Simulation summary

When the recoil ejection of Br from the surface of Si(111), with one H on each top Si atom, then modified (H replaced by Br: 5.2 per nm²) (kick along the outward normal to the Br atom, which has 1 Br-Si bond to the surface and is outermost, 1.15 nm² cell at 0 K) is calculated with r²SCAN molecular dynamics (remark: not checked against measurements), the estimated outward kinetic energy E$_k$ retained by the bromine atom after ejection by a recoil of 4.904 eV is 0.26 eV and the estimated outward kinetic energy E$_k$ retained by the bromine atom after ejection by a recoil of 5.264 eV is 0.66 eV.